In$_{7}$P$_{5}$As$_{2}$ (Cm, #8) by RPBE -> computed width of the largest electronic gap close to E$_{F}$ 0.526 eV, computed E$_{gap}$ (HOMO-LUMO) 0.526 eV